Relaxed structures from a DFT study of these cases:
- bis(ethylcyclopentadienyl)ruthenium adsorbed on a full inhibitor layer of benzoic acid (bound by PhCOOH + OH* → C7H5O2* + H2O; 3.4 per nm²) on amorphous SiO2 with 4.1 OH per nm²
- the reaction [C7H5O2]* + Ru(EtCp)2 → EtCp* + [C7H5O2]Ru(EtCp) (Ru(EtCp)2 = bis(ethylcyclopentadienyl)ruthenium) at a full inhibitor layer of benzoic acid (bound by PhCOOH + OH* → C7H5O2* + H2O; 3.4 per nm²) on amorphous SiO2 with 4.1 OH per nm²
- the reaction O-H* + Ru(EtCp)2 → O-Ru(EtCp)* + EtCpH (Ru(EtCp)2 = bis(ethylcyclopentadienyl)ruthenium) at a full inhibitor layer of benzoic acid (bound by PhCOOH + OH* → C7H5O2* + H2O; 3.4 per nm²) on amorphous SiO2 with 4.1 OH per nm²
- bis(ethylcyclopentadienyl)ruthenium adsorbed on a full inhibitor layer of benzoic acid (bound by PhCOOH + OH* → C7H5O2* + H2O; 3.4 per nm²), less one molecule per cell, on amorphous SiO2 with 4.1 OH per nm²
- the reaction O-H* + Ru(EtCp)2 → O-Ru(EtCp)* + EtCpH (Ru(EtCp)2 = bis(ethylcyclopentadienyl)ruthenium) at a full inhibitor layer of benzoic acid (bound by PhCOOH + OH* → C7H5O2* + H2O; 3.4 per nm²), less one molecule per cell, on amorphous SiO2 with 4.1 OH per nm²
- the reaction [C7H5O2]* + Ru(EtCp)2 → EtCp* + [C7H5O2]Ru(EtCp) (Ru(EtCp)2 = bis(ethylcyclopentadienyl)ruthenium) at a full inhibitor layer of benzoic acid (bound by PhCOOH + OH* → C7H5O2* + H2O; 3.4 per nm²), less one molecule per cell, on amorphous SiO2 with 4.1 OH per nm²

They can include metastable forms and reference structures, such as a clean host or a free molecule. Learned potentials proposed many of the starting structures, and made any amorphous part.

A slab (C49H50O65RuSi29), relaxed in r2SCAN+rVV10 with the first 34 atoms held:
194
Lattice="12.0481 0 0 -0.1842 12.0409 0 0 0 32.5" pbc="T T F"
H 6.495 8.504 6
H 1.397 2.37 6.221
H 5.891 4.253 6.189
H 11.44 11.547 6.236
O 0.269 11.591 6.618
O 0.771 2.226 6.933
O 8.161 3.645 7.092
H 10.633 4.226 7.212
Si 6.606 3.958 7.436
Si 6.571 8.685 7.449
Si 0.771 0.764 7.654
O 7.192 10.182 7.744
H 2.94 4.14 7.884
Si 9.444 3.98 8.027
O 5.941 2.668 8.148
O 7.549 7.546 8.092
O 5.076 8.57 8.086
O 2.237 0.405 8.21
O 6.488 5.182 8.481
O 9.145 0.083 8.704
O 11.695 0.874 8.784
O 9.067 5.368 8.81
O 3.884 10.753 8.875
O 9.703 2.679 8.951
Si 7.654 6.183 8.968
Si 7.948 10.878 9.001
Si 3.326 0.06 9.347
Si 10.2 1.178 9.301
Si 4.285 9.267 9.312
O 8.806 9.659 9.647
O 2.968 8.441 9.835
O 6.863 11.426 10.101
O 5.329 9.28 10.562
O 2.308 11.819 10.685
Si 3.002 4.311 9.325
O 3.018 5.905 9.468
O 4.472 1.162 9.662
Si 5.348 2.523 9.653
O 4.359 3.741 9.988
O 1.776 3.623 10.132
O 7.304 6.482 10.509
Si 2.856 7.028 10.589
O 6.541 2.661 10.748
O 10.347 1.097 10.905
Si 9.232 9.486 11.204
O 1.42 6.777 11.311
O 10.72 10.025 11.456
O 11.749 3.279 11.589
O 4.139 7.049 11.594
O 9.058 3.189 11.706
Si 1.32 3.329 11.659
O 9.022 7.978 11.729
Si 7.132 11.483 11.718
Si 10.457 2.372 11.913
Si 7.608 2.492 11.943
Si 7.675 7.095 11.946
Si 4.982 8.411 11.932
Si 2.024 0.307 12.134
O 7.881 0.903 12.067
O 8.254 10.407 12.086
O 1.993 1.938 12.176
O 0.337 11.846 12.388
O 6.427 7.977 12.525
O 1.763 4.573 12.637
Si 1.234 6.113 12.789
Si 11.42 10.627 12.784
O 5.974 11.172 12.814
O 4.002 9.269 12.888
O 7.989 5.914 12.987
O 2.793 11.649 13.243
O 0.233 9.371 13.322
O 10.68 1.823 13.407
O 7.119 2.932 13.423
O 11.787 6.032 13.439
O 1.961 7.24 13.721
O 10.339 11.257 13.841
Si 3.378 10.312 13.961
Si 1.154 8.523 14.346
Si 5.921 11.404 14.438
Si 10.21 0.697 14.458
Si 8.561 5.732 14.475
H 2.726 3.605 14.608
O 9.239 4.278 14.611
O 6.12 0.945 14.677
Si 7.337 1.994 14.727
O 5.517 5.272 14.725
O 8.685 1.095 14.832
O 9.697 6.875 14.756
H 0.553 2.447 14.885
Si 11.267 6.564 14.89
O 2.265 9.56 14.875
O 4.552 10.758 14.964
C 2.648 2.738 15.246
O 7.166 10.64 15.245
C 1.436 2.084 15.397
O 0.089 7.852 15.379
H 9.464 3.935 15.499
C 6.067 5.99 15.521
O 7.428 6.065 15.619
H 3.468 6.347 15.692
O 11.055 0.847 15.836
H 4.702 2.803 15.797
H 8.911 8.897 15.796
C 3.764 2.283 15.927
O 1.494 5.226 16.04
O 7.096 2.888 16.091
C 1.357 0.94 16.195
O 11.33 5.488 16.156
C 0.108 0.163 16.289
C 3.993 6.939 16.428
C 5.384 6.868 16.49
C 7.27 10.964 16.568
C 3.691 1.157 16.744
C 0.474 5.129 16.683
O 11.875 11.089 16.732
C 9.066 9.222 16.816
C 2.494 0.472 16.864
C 7.892 3.168 17.137
O 9.106 3.155 17.061
O 6.504 11.755 17.079
H 4.585 0.794 17.235
H 10.497 7.693 17.282
H 2.225 7.826 17.253
C 3.307 7.767 17.302
C 8.342 10.299 17.322
H 5.315 4.048 17.371
C 6.086 7.619 17.435
H 7.163 7.544 17.488
H 2.241 11.614 17.466
C 9.95 8.55 17.648
H 2.326 3.732 17.966
C 0.398 4.663 18.079
C 4.007 8.541 18.222
C 5.841 4 18.315
C 5.395 8.458 18.295
C 7.158 3.542 18.36
H 10.487 5.468 18.446
C 1.488 3.97 18.612
C 8.55 10.733 18.638
C 11.339 4.958 18.877
H 3.468 9.209 18.885
H 4.59 11.199 18.876
C 10.151 8.975 18.953
H 5.943 9.059 19.012
H 0.944 10.053 18.983
H 7.973 11.573 19.005
H 0.697 0.653 19.147
H 4.21 4.824 19.435
C 9.467 10.084 19.445
C 5.219 4.43 19.479
H 4.162 1.677 19.56
H 8.865 3.137 19.588
C 7.841 3.492 19.578
H 10.855 8.447 19.588
H 1.475 7.76 19.736
C 1.471 3.583 19.943
C 0.871 10.615 19.902
C 4.437 11.557 19.882
C 0.621 12.018 19.982
C 4.308 0.858 20.247
C 11.347 4.604 20.218
H 2.294 3.009 20.354
H 9.651 10.434 20.454
C 0.385 3.918 20.749
C 7.2 3.88 20.743
C 5.893 4.359 20.693
H 10.5 4.859 20.845
C 1.816 7.734 20.774
H 2.865 8.034 20.786
Ru 2.528 11.588 20.962
H 1.746 6.699 21.112
H 4.814 9.744 21.142
C 4.566 10.793 21.084
C 0.934 10.088 21.236
C 0.721 0.331 21.362
H 5.4 4.68 21.603
C 4.242 0.921 21.672
H 7.718 3.816 21.693
H -0.048 8.276 21.696
C 0.985 8.651 21.659
H 0.534 1.318 21.752
H 0.386 3.643 21.797
C 0.732 11.186 22.131
C 4.33 11.659 22.202
H 4.035 1.802 22.263
H 1.349 8.603 22.689
H 0.713 11.115 23.209
H 4.844 9.19 23.472
H 3.136 9.6 23.627
C 4.447 11.316 23.654
C 4.14 9.858 23.97
H 5.465 11.553 23.988
H 3.78 11.97 24.223
H 4.202 9.667 25.042

A slab (C49H50O65RuSi29), relaxed in r2SCAN+rVV10 with the first 34 atoms held:
194
Lattice="12.0481 0 0 -0.1842 12.0409 0 0 0 32.5" pbc="T T F"
H 6.495 8.504 6
H 1.397 2.37 6.221
H 5.891 4.253 6.189
H 11.44 11.547 6.236
O 0.269 11.591 6.618
O 0.771 2.226 6.933
O 8.161 3.645 7.092
H 10.633 4.226 7.212
Si 6.606 3.958 7.436
Si 6.571 8.685 7.449
Si 0.771 0.764 7.654
O 7.192 10.182 7.744
H 2.94 4.14 7.884
Si 9.444 3.98 8.027
O 5.941 2.668 8.148
O 7.549 7.546 8.092
O 5.076 8.57 8.086
O 2.237 0.405 8.21
O 6.488 5.182 8.481
O 9.145 0.083 8.704
O 11.695 0.874 8.784
O 9.067 5.368 8.81
O 3.884 10.753 8.875
O 9.703 2.679 8.951
Si 7.654 6.183 8.968
Si 7.948 10.878 9.001
Si 3.326 0.06 9.347
Si 10.2 1.178 9.301
Si 4.285 9.267 9.312
O 8.806 9.659 9.647
O 2.968 8.441 9.835
O 6.863 11.426 10.101
O 5.329 9.28 10.562
O 2.308 11.819 10.685
Si 3.005 4.298 9.325
O 3.006 5.892 9.467
O 4.468 1.164 9.662
Si 5.35 2.52 9.655
O 4.371 3.748 9.985
O 1.794 3.574 10.128
O 7.297 6.483 10.506
Si 2.856 7.023 10.579
O 6.532 2.642 10.761
O 10.342 1.103 10.904
Si 9.22 9.489 11.212
O 1.417 6.784 11.294
O 10.695 10.042 11.506
O 11.749 3.282 11.563
O 4.141 7.04 11.582
O 9.036 3.203 11.695
Si 1.321 3.311 11.657
O 9.02 7.976 11.725
Si 7.124 11.487 11.72
Si 10.442 2.396 11.889
Si 7.673 7.093 11.941
Si 4.982 8.401 11.926
Si 7.6 2.482 11.958
Si 2.016 0.291 12.138
O 7.898 0.895 12.073
O 8.226 10.392 12.094
O 1.978 1.922 12.213
O 0.33 11.834 12.404
O 6.424 7.97 12.526
O 1.773 4.565 12.607
Si 1.232 6.093 12.76
Si 11.397 10.641 12.835
O 5.955 11.199 12.811
O 4.002 9.252 12.888
O 7.998 5.912 12.975
O 2.784 11.622 13.242
O 10.643 1.872 13.387
O 7.103 2.899 13.439
O 11.77 6.026 13.376
O 0.185 9.374 13.392
O 1.953 7.216 13.704
O 10.341 11.305 13.907
Si 3.375 10.289 13.963
Si 1.149 8.489 14.348
Si 5.917 11.394 14.442
Si 10.211 0.772 14.469
Si 8.503 5.771 14.491
O 5.554 5.226 14.637
O 6.111 0.928 14.73
O 9.087 4.282 14.689
Si 7.315 1.997 14.771
O 9.706 6.839 14.772
O 8.684 1.124 14.886
Si 11.272 6.498 14.852
O 2.263 9.528 14.873
O 4.547 10.744 14.963
H 1.341 1.745 15.11
O 7.172 10.585 15.201
H 3.772 2.064 15.402
C 5.996 6.015 15.432
O 0.106 7.77 15.377
H 9.39 4.008 15.575
O 7.34 6.239 15.563
O 11.201 1.076 15.723
O 1.419 4.617 15.72
H 3.374 5.897 15.68
H 9.187 9.037 15.684
C 1.847 1.308 15.961
C 3.209 1.498 16.135
O 6.988 2.879 16.127
O 11.382 5.371 16.053
C 3.799 6.628 16.353
C 5.182 6.826 16.359
C 0.487 4.786 16.471
C 7.225 10.801 16.547
C 11.722 0.335 16.734
C 9.107 9.122 16.759
C 1.121 0.568 16.898
C 7.716 3.38 17.133
O 6.482 11.607 17.069
C 3.846 0.962 17.249
O 8.932 3.311 17.169
H 1.925 7.204 17.223
C 2.999 7.356 17.219
C 5.754 7.746 17.237
H 10.653 7.696 17.18
H 4.99 3.636 17.307
H 6.827 7.865 17.255
C 8.182 9.996 17.323
H 4.913 1.094 17.37
O 10.864 11.637 17.406
C 9.914 8.362 17.596
H 2.27 3.294 17.756
C 0.461 4.429 17.901
C 1.765 0.023 18.011
C 5.522 4.13 18.111
C 3.567 8.3 18.071
C 4.943 8.493 18.08
C 3.124 0.228 18.188
C 6.916 4.075 18.16
H 10.699 5.501 18.329
C 1.495 3.651 18.422
C 11.501 4.905 18.744
H 2.932 8.887 18.726
H 5.388 9.229 18.74
C 8.096 10.118 18.713
H 0.994 11.497 18.724
H 3.749 4.908 19.03
C 9.805 8.463 18.977
C 4.828 4.845 19.078
H 7.409 10.837 19.132
H 3.445 11.858 19.054
H 6.075 0.222 19.224
C 7.604 4.748 19.175
H 8.685 4.708 19.184
H 9.304 2.547 19.477
C 8.896 9.352 19.539
H 10.446 7.859 19.611
H 9.763 12.009 19.692
C 1.51 3.332 19.772
C 11.538 4.607 20.096
C 5.516 5.508 20.086
C 6.907 5.46 20.135
H 2.305 2.709 20.167
C 6.041 0.408 20.287
C 9.421 2.012 20.407
H 5.602 2.6 20.397
C 9.761 0.635 20.519
C 0.51 3.812 20.61
H 8.819 9.467 20.615
H 10.76 4.978 20.753
H 4.966 6.079 20.826
C 5.794 1.669 20.908
H 7.444 5.989 20.913
H 6.275 10.435 21.174
C 6.071 11.485 21.322
Ru 7.797 0.988 21.457
C 9.283 2.543 21.727
H 0.515 3.557 21.663
C 9.827 0.313 21.908
H 9.016 3.56 21.973
C 5.86 1.48 22.321
H 9.893 11.389 22.325
C 6.147 0.103 22.59
C 9.537 1.491 22.67
H 5.709 2.245 23.069
H 6.539 9.48 23.374
H 7.937 10.516 23.662
C 6.042 11.516 23.946
C 6.929 10.279 24.008
C 9.591 1.6 24.161
H 5.029 11.251 24.273
H 7.682 2.574 24.439
H 9.044 3.69 24.388
H 10.633 1.765 24.466
H 9.302 0.637 24.593
H 6.586 0.225 24.658
C 8.722 2.708 24.74
H 6.991 9.892 25.026
H 8.771 2.716 25.829

A slab (C49H50O65RuSi29), relaxed in r2SCAN+rVV10 with the first 34 atoms held:
194
Lattice="12.0481 0 0 -0.1842 12.0409 0 0 0 32.5" pbc="T T F"
H 6.495 8.504 6
H 1.397 2.37 6.221
H 5.891 4.253 6.189
H 11.44 11.547 6.236
O 0.269 11.591 6.618
O 0.771 2.226 6.933
O 8.161 3.645 7.092
H 10.633 4.226 7.212
Si 6.606 3.958 7.436
Si 6.571 8.685 7.449
Si 0.771 0.764 7.654
O 7.192 10.182 7.744
H 2.94 4.14 7.884
Si 9.444 3.98 8.027
O 5.941 2.668 8.148
O 7.549 7.546 8.092
O 5.076 8.57 8.086
O 2.237 0.405 8.21
O 6.488 5.182 8.481
O 9.145 0.083 8.704
O 11.695 0.874 8.784
O 9.067 5.368 8.81
O 3.884 10.753 8.875
O 9.703 2.679 8.951
Si 7.654 6.183 8.968
Si 7.948 10.878 9.001
Si 3.326 0.06 9.347
Si 10.2 1.178 9.301
Si 4.285 9.267 9.312
O 8.806 9.659 9.647
O 2.968 8.441 9.835
O 6.863 11.426 10.101
O 5.329 9.28 10.562
O 2.308 11.819 10.685
Si 3.003 4.311 9.326
O 3.019 5.905 9.472
O 4.472 1.162 9.663
Si 5.349 2.522 9.653
O 4.361 3.742 9.987
O 1.778 3.624 10.137
O 7.301 6.484 10.508
Si 2.857 7.029 10.591
O 6.542 2.662 10.746
O 10.348 1.095 10.905
Si 9.233 9.486 11.204
O 1.422 6.778 11.316
O 10.722 10.023 11.456
O 11.752 3.278 11.591
O 4.14 7.05 11.597
O 9.06 3.189 11.704
Si 1.322 3.329 11.664
O 9.02 7.979 11.731
Si 7.133 11.484 11.718
Si 10.458 2.372 11.912
Si 7.61 2.494 11.941
Si 7.673 7.096 11.946
Si 4.982 8.413 11.933
Si 2.025 0.307 12.136
O 7.88 0.904 12.068
O 8.255 10.409 12.085
O 1.995 1.938 12.18
O 0.339 11.844 12.393
O 6.426 7.978 12.528
O 1.762 4.573 12.644
Si 1.234 6.113 12.795
Si 11.418 10.627 12.786
O 5.972 11.171 12.81
O 4.002 9.269 12.89
O 7.985 5.912 12.984
O 2.797 11.651 13.243
O 0.225 9.37 13.331
O 10.679 1.827 13.407
O 7.121 2.937 13.418
O 11.784 6.033 13.438
O 1.959 7.24 13.727
O 10.331 11.261 13.835
Si 3.378 10.313 13.962
Si 1.152 8.524 14.352
Si 5.918 11.41 14.433
Si 10.205 0.699 14.455
Si 8.552 5.74 14.475
H 2.757 3.589 14.64
O 9.222 4.283 14.623
O 6.113 0.952 14.664
Si 7.333 1.998 14.721
O 5.525 5.224 14.744
O 9.69 6.882 14.749
O 8.682 1.1 14.831
H 0.575 2.438 14.884
Si 11.26 6.568 14.887
O 2.264 9.563 14.874
O 4.554 10.76 14.964
O 7.166 10.654 15.242
C 2.667 2.717 15.271
C 1.45 2.067 15.403
O 0.087 7.848 15.383
H 9.455 3.946 15.51
C 6.059 5.981 15.516
O 7.417 6.091 15.611
H 3.45 6.238 15.718
O 11.057 0.844 15.83
H 8.886 8.904 15.783
H 4.714 2.771 15.854
C 3.773 2.254 15.965
O 1.463 5.201 16.017
O 7.089 2.887 16.088
C 1.359 0.916 16.19
O 11.307 5.491 16.155
C 0.105 0.145 16.266
C 3.962 6.885 16.415
C 5.356 6.874 16.455
C 7.285 10.993 16.56
C 0.449 5.115 16.671
O 11.869 11.06 16.68
C 3.685 1.123 16.773
C 9.053 9.227 16.801
C 2.486 0.439 16.869
O 9.094 3.134 17.075
C 7.88 3.153 17.141
O 6.53 11.795 17.071
H 2.173 7.737 17.229
H 4.571 0.756 17.276
H 5.33 4.102 17.349
C 3.257 7.725 17.261
H 10.449 7.666 17.266
C 8.353 10.317 17.31
C 6.04 7.693 17.354
H 7.12 7.662 17.394
H 2.221 11.575 17.459
C 9.927 8.538 17.63
H 2.333 3.769 17.955
C 0.382 4.648 18.067
C 3.939 8.57 18.132
C 5.33 8.546 18.184
C 5.837 4.026 18.301
C 7.138 3.527 18.361
H 10.45 5.404 18.434
C 1.488 3.982 18.601
C 8.578 10.752 18.623
H 3.383 9.246 18.773
C 11.314 4.913 18.863
C 10.143 8.962 18.933
H 5.865 9.2 18.863
H 0.922 10.104 18.925
H 4.546 11.198 18.893
H 8.018 11.603 18.991
H 0.722 0.705 19.179
H 4.217 4.894 19.404
C 9.487 10.087 19.426
C 5.21 4.462 19.46
H 8.809 3.048 19.611
C 7.798 3.436 19.589
H 1.336 7.781 19.58
H 10.837 8.419 19.565
H 4.176 1.658 19.68
C 1.479 3.592 19.931
C 0.84 10.632 19.864
C 4.4 11.516 19.914
C 0.614 12.038 19.991
C 11.327 4.552 20.203
C 4.301 0.808 20.334
H 2.32 3.045 20.344
H 9.684 10.435 20.433
C 1.691 7.703 20.61
H 2.747 7.978 20.616
C 7.149 3.827 20.749
C 0.383 3.894 20.734
C 5.861 4.353 20.684
H 10.473 4.781 20.829
H 1.603 6.656 20.904
Ru 2.491 11.54 20.978
H 4.714 9.638 21.096
C 4.498 10.697 21.084
C 0.872 10.054 21.177
C 0.701 0.302 21.383
C 0.895 8.601 21.544
H 5.365 4.681 21.59
H 11.902 8.25 21.581
H 7.648 3.731 21.706
C 4.223 0.811 21.76
H 0.534 1.279 21.809
H 0.389 3.616 21.782
C 0.68 11.124 22.111
C 4.275 11.521 22.237
H 4.02 1.668 22.387
H 1.271 8.5 22.566
H 0.65 11.016 23.186
H 4.488 8.961 23.392
H 2.863 9.581 23.67
C 4.38 11.113 23.673
C 3.909 9.694 23.956
H 5.427 11.217 23.988
H 3.808 11.822 24.279
H 4.01 9.451 25.016

A slab (C35H32O65Si29), relaxed in r2SCAN+rVV10 with the first 34 atoms held:
161
Lattice="12.0481 0 0 -0.1842 12.0409 0 0 0 30" pbc="T T F"
H 6.495 8.504 6
H 1.397 2.37 6.221
H 5.891 4.253 6.189
H 11.44 11.547 6.235
O 0.269 11.591 6.618
O 0.771 2.226 6.933
O 8.161 3.645 7.092
H 10.633 4.226 7.212
Si 6.606 3.958 7.436
Si 6.571 8.685 7.449
Si 0.771 0.764 7.654
O 7.192 10.182 7.744
H 2.94 4.14 7.884
Si 9.444 3.98 8.027
O 5.941 2.668 8.148
O 7.549 7.546 8.092
O 5.076 8.57 8.086
O 2.237 0.405 8.21
O 6.488 5.182 8.481
O 9.145 0.083 8.704
O 11.695 0.874 8.784
O 9.067 5.368 8.81
O 3.884 10.753 8.875
O 9.703 2.679 8.951
Si 7.654 6.183 8.968
Si 7.948 10.878 9.001
Si 3.326 0.06 9.346
Si 10.2 1.178 9.301
Si 4.285 9.267 9.312
O 8.806 9.659 9.647
O 2.968 8.441 9.835
O 6.863 11.426 10.101
O 5.329 9.28 10.562
O 2.308 11.819 10.685
Si 3.007 4.304 9.325
O 3.016 5.899 9.465
O 4.469 1.163 9.663
Si 5.349 2.521 9.652
O 4.37 3.748 9.986
O 1.796 3.594 10.135
O 7.307 6.475 10.513
Si 2.857 7.024 10.583
O 6.541 2.65 10.745
O 10.345 1.102 10.905
Si 9.228 9.488 11.208
O 1.421 6.77 11.301
O 10.711 10.029 11.483
O 11.753 3.286 11.566
O 4.142 7.044 11.586
O 9.049 3.202 11.691
Si 1.325 3.32 11.663
O 9.022 7.98 11.73
Si 7.13 11.487 11.718
Si 10.453 2.394 11.893
Si 7.607 2.493 11.94
Si 7.677 7.095 11.947
Si 4.983 8.405 11.929
Si 2.018 0.295 12.137
O 7.886 0.903 12.074
O 8.244 10.404 12.088
O 1.981 1.927 12.208
O 0.335 11.832 12.403
O 6.426 7.973 12.526
O 1.772 4.565 12.63
Si 1.237 6.1 12.778
Si 11.395 10.637 12.817
O 5.962 11.178 12.804
O 4.006 9.255 12.895
O 8.005 5.93 13.003
O 2.789 11.628 13.238
O 10.663 1.875 13.395
O 7.108 2.937 13.414
O 11.778 6.033 13.405
O 0.173 9.375 13.398
O 1.953 7.242 13.702
O 10.315 11.305 13.854
Si 3.375 10.297 13.962
Si 1.143 8.505 14.359
Si 5.91 11.412 14.427
Si 10.209 0.756 14.454
Si 8.526 5.77 14.511
O 6.105 0.953 14.66
Si 7.316 2.01 14.728
O 9.11 4.279 14.689
O 5.53 5.334 14.692
O 9.723 6.838 14.809
O 8.684 1.138 14.857
Si 11.294 6.51 14.885
O 2.261 9.543 14.876
O 4.546 10.76 14.961
H 1.185 2.099 15.085
O 7.155 10.642 15.23
H 3.567 2.727 15.295
O 0.122 7.783 15.406
C 6.03 6.075 15.499
H 9.41 3.973 15.564
O 7.384 6.223 15.612
O 1.504 4.891 15.69
H 3.411 6.217 15.67
O 11.171 0.978 15.753
C 1.825 1.578 15.786
H 8.827 8.831 15.769
C 3.161 1.931 15.911
O 6.996 2.89 16.09
O 11.408 5.375 16.094
C 11.963 0.08 16.409
C 3.883 6.841 16.416
C 0.563 4.867 16.453
C 5.277 6.902 16.466
C 1.307 0.539 16.561
C 7.257 10.948 16.556
C 3.966 1.272 16.833
C 8.961 9.112 16.804
O 11.354 11.069 16.812
H 5.01 1.533 16.929
O 8.978 3.13 17.12
C 7.765 3.236 17.13
O 6.532 11.778 17.065
H 5.133 3.984 17.247
H 2.045 7.533 17.279
H 10.308 7.506 17.26
C 3.128 7.574 17.318
C 8.267 10.201 17.323
C 5.909 7.695 17.424
H 6.988 7.715 17.475
C 1.945 11.899 17.464
C 3.452 0.236 17.607
H 2.658 3.791 17.616
C 9.792 8.377 17.637
C 0.598 4.317 17.82
H 1.524 11.075 18.027
C 5.675 4.178 18.164
C 1.803 3.779 18.277
C 7.019 3.817 18.263
H 10.592 4.733 18.288
C 3.76 8.382 18.259
C 5.148 8.443 18.31
H 3.922 11.749 18.29
C 11.524 4.323 18.651
C 8.45 10.58 18.657
C 9.969 8.748 18.962
H 3.166 8.969 18.951
H 5.641 9.073 19.041
H 7.903 11.434 19.032
H 4.032 5.157 19.132
C 5.06 4.829 19.224
C 7.729 4.084 19.436
C 1.882 3.223 19.542
H 8.768 3.787 19.487
C 9.31 9.864 19.47
H 10.628 8.169 19.599
H 2.815 2.79 19.881
C 11.613 3.778 19.923
C 0.76 3.22 20.365
C 5.77 5.094 20.388
C 7.104 4.712 20.499
H 9.458 10.164 20.5
H 10.748 3.778 20.575
H 5.285 5.612 21.207
H 0.816 2.78 21.354
H 7.655 4.918 21.409

A slab (C42H46O64RuSi29), relaxed in r2SCAN+rVV10 with the first 34 atoms held:
182
Lattice="12.0481 0 0 -0.1842 12.0409 0 0 0 30" pbc="T T F"
H 6.495 8.504 6
H 1.397 2.37 6.221
H 5.891 4.253 6.189
H 11.44 11.547 6.236
O 0.269 11.591 6.618
O 0.771 2.226 6.933
O 8.161 3.645 7.092
H 10.633 4.226 7.212
Si 6.606 3.958 7.436
Si 6.571 8.685 7.449
Si 0.771 0.764 7.654
O 7.192 10.182 7.744
H 2.94 4.14 7.884
Si 9.444 3.98 8.027
O 5.941 2.668 8.148
O 7.549 7.546 8.092
O 5.076 8.57 8.086
O 2.237 0.405 8.21
O 6.488 5.182 8.481
O 9.145 0.083 8.704
O 11.695 0.874 8.784
O 9.067 5.368 8.81
O 3.884 10.753 8.875
O 9.703 2.679 8.951
Si 7.654 6.183 8.968
Si 7.948 10.878 9.001
Si 3.326 0.06 9.346
Si 10.2 1.178 9.301
Si 4.285 9.267 9.312
O 8.806 9.659 9.647
O 2.968 8.441 9.835
O 6.863 11.426 10.101
O 5.329 9.28 10.562
O 2.308 11.819 10.685
Si 3.012 4.295 9.331
O 2.994 5.889 9.481
O 4.469 1.165 9.659
Si 5.362 2.516 9.666
O 4.387 3.751 9.986
O 1.808 3.568 10.138
O 7.292 6.474 10.508
Si 2.846 7.026 10.589
O 6.528 2.607 10.803
O 10.354 1.11 10.902
Si 9.195 9.476 11.215
O 1.415 6.794 11.321
O 10.675 10.018 11.492
O 11.739 3.298 11.555
O 4.137 7.039 11.585
Si 1.312 3.315 11.663
O 9.006 7.966 11.73
Si 7.105 11.497 11.705
O 9.032 3.187 11.759
Si 10.453 2.39 11.904
Si 7.658 7.084 11.945
Si 4.973 8.402 11.924
Si 7.606 2.438 12.004
Si 2.018 0.287 12.141
O 7.971 0.862 12.062
O 8.165 10.352 12.106
O 1.955 1.919 12.22
O 0.337 11.803 12.387
O 6.414 7.969 12.525
O 1.752 4.568 12.62
O 5.862 11.329 12.724
Si 1.223 6.101 12.789
Si 11.416 10.598 12.805
O 4 9.262 12.882
O 7.98 5.919 12.996
O 2.781 11.628 13.255
O 10.72 1.844 13.39
O 11.76 6.063 13.406
O 0.216 9.34 13.357
O 7.097 2.763 13.508
O 1.965 7.207 13.739
O 10.334 11.254 13.851
Si 3.385 10.296 13.969
H 7.902 10.166 14.273
Si 1.162 8.49 14.368
Si 5.97 11.297 14.376
Si 10.3 0.719 14.453
Si 8.499 5.816 14.514
O 9.074 4.325 14.701
Si 7.397 1.891 14.85
O 5.579 5.168 14.766
O 9.691 6.895 14.795
O 6.255 0.762 14.933
O 8.802 1.084 14.913
Si 11.257 6.55 14.882
O 2.273 9.537 14.882
O 7.181 10.356 14.881
O 4.578 10.73 14.952
H 1.416 2 15.168
O 0.11 7.804 15.406
C 6.003 6.049 15.473
H 3.783 2.585 15.555
H 9.435 4.037 15.559
O 7.336 6.32 15.57
O 11.344 0.92 15.698
O 1.401 4.678 15.679
C 1.992 1.463 15.912
H 3.411 5.792 15.856
C 3.319 1.797 16.139
O 11.37 5.409 16.076
O 7.124 2.797 16.203
C 5.175 6.91 16.342
C 3.815 6.606 16.444
C -0.165 12.029 16.371
C 0.498 4.86 16.464
C 1.401 0.427 16.64
O 11.42 10.964 16.702
H 6.766 8.208 16.984
C 4.044 1.125 17.117
O 9.144 3.181 17.116
C 5.716 7.962 17.084
C 7.93 3.26 17.172
H 5.081 1.384 17.293
C 3.009 7.334 17.304
H 9.1 11.384 17.336
H 5.273 3.893 17.351
H 1.954 7.1 17.391
H 10.567 7.863 17.362
H 9.183 8.943 17.462
H 6.408 11.222 17.459
C 1.956 11.778 17.602
H 2.47 3.615 17.726
C 3.453 0.099 17.851
C 0.56 4.565 17.908
C 4.902 8.685 17.945
H 9.025 7.262 17.993
C 9.699 8.123 17.966
C 3.553 8.368 18.06
H 1.481 10.963 18.135
C 7.042 11.758 18.15
C 8.466 11.85 18.077
C 5.851 4.223 18.205
C 7.217 3.945 18.266
C 1.695 3.929 18.413
H 10.725 5.482 18.374
H 5.332 9.488 18.533
H 3.844 11.606 18.598
H 2.921 8.93 18.738
H 10.789 1.852 18.786
C 11.599 4.988 18.776
H 11.18 0.173 19.114
C 9.112 0.613 19.168
C 5.255 4.963 19.217
H 4.204 5.215 19.151
C 6.797 0.465 19.292
H 10.901 9.326 19.28
C 10.535 0.999 19.43
H 9.029 4.152 19.38
C 7.974 4.392 19.353
H 7.196 8.096 19.365
C 10.143 8.54 19.361
H 5.78 0.607 19.626
C 1.816 3.708 19.776
C 7.958 1.015 19.917
H 10.637 7.691 19.855
Ru 7.913 10.884 19.953
C 11.736 4.784 20.141
C 7.641 8.72 20.123
H 2.694 3.205 20.163
C 9.034 9.03 20.237
C 6.012 5.414 20.292
C 7.373 5.121 20.363
C 0.817 4.145 20.641
H 7.96 1.634 20.801
H 10.962 5.126 20.818
C 10.813 1.352 20.885
H 11.878 1.521 21.045
H 5.547 6.008 21.069
H 10.29 2.265 21.18
H 7.96 5.482 21.2
C 6.941 9.366 21.189
H 5.877 9.32 21.37
C 9.185 9.866 21.39
H 10.48 0.549 21.545
H 0.916 3.982 21.707
H 10.123 10.266 21.748
C 7.899 10.077 21.976
H 7.688 10.667 22.855
